Compound; Symmetry; Case; Functional; Remark; Work function [eV]
tetragonal GeP; I4mm; (110) surface, 12.5 Å film; r2SCAN; doubtful; 4.52